Computed values

We ran DFT (PBEsol) on K₂AgVCl₆ [P3̄m1] and found that its density of states N(E) averaged over approximately EF ± 0.4 eV is 0.405 states/eV per atom, its spin polarisation near the Fermi level is 99.91 % and its highest spin moment of any atom is 1.794 μB.

We ran DFT (PBEsol) on the (010) surface of Mo6Ag [Fmmm] (8.8 Å film) and found that its density of states N(E) averaged over approximately EF ± 0.2 eV is 0.891 states/eV per atom.

When a neutral Ga vacancy (site 2 of 5) in Sc₃ZrGa₁₂ [P4/mmm] (relative to the pure elements, supercell of 32 atoms) is calculated with SOGGA (remark: doubtful: it includes the strain energy of another functional's geometry), the ΔEf is 1.12 eV.

We ran mBEEF on the (010) surface of TiRh₆Al₅ [Cmmm] (19.0-Å-thick slab) and found that its E_vac − EF is 5.08 eV.

When a neutral S vacancy (next to 2 Mn and 1 Ti) in a sheet of TiMn₂S₆ (relative to the pure elements, supercell of 27 atoms) is calculated with r2SCAN meta-GGA, the ΔEf is 1.35 eV.

When a S-for-F substitution (3-fold site) in LiSr₃Be₃B₃O₉F₄ [R3m] (site fraction 1/8) is calculated with SevenNet-0 (machine-learned potential), the ΔE_sub is 5.99 eV.

When a Br-for-O substitution in Ti₃SiO [Cmcm] (site fraction 1/6) is calculated with r2SCAN+D3(BJ), the density of states N(E) averaged over approximately EF ± 0.4 eV is 0.490 states/eV per atom.

When Ta₂Co₅NiAl₄ [I4/mmm] is calculated with r2SCAN meta-GGA, the enthalpy of formation is -0.41 eV/atom.

When Br substituting for S in FeRh2S4 [I41/amd] (1 in 16) is calculated with WC (remark: doubtful: the run may have ended in a false, metastable or unconverged electronic or spin state), the spin polarisation near the Fermi level is -9.38 % and the M_tot per cell is 2.596 μB.

When the (100) surface of ordered GaP₀.₂As₀.₈ [Imm2] (6.0-Å-thick slab) is calculated with r2SCAN meta-GGA, the E_surf is 0.80 J/m^2.

We ran DFT (PBEsol) on a neutral La-on-Co antisite in La2CoCuO6 [R-3] (40-atom cell, from the pure elements) and found that its ΔEf is -1.33 eV.

We ran HSE06 hybrid DFT on an Al-for-Ga substitution in LaY₃Ga₄ [P4/mmm] (site fraction 1/16) and found that its ΔE_sub is 0.40 eV.